DFT results

compound	method	result
gaseous TiBr2	PBE0-D3(BJ)	coordination bond length Ti-Br, central atom to ligand 2.381 Å; IAO net atomic charge on the central titanium atom 0.99 e; q_Bader(Ti), central atom 1.36 e
the gas-phase ligand exchange TiBr4 + SiH2Cl2 → TiHBr3 + SiHBrCl2	ωB97X-D3(BJ)	Ti–Br interatomic distance for the bond that reacts in the first reactant 2.30 Å; Mayer bond index for the Ti-Br bond that reacts in the first reactant 1.24; Hirshfeld partial charge on the Ti atom of the first reactant 0.30 e; length of the reacting Si–H bond in the second reactant 1.47 Å; Mayer bond order (MBO) of the reactive Si–H bond in the second reactant 0.94; net atomic charge of Si in the second reactant from Hirshfeld analysis 0.35 e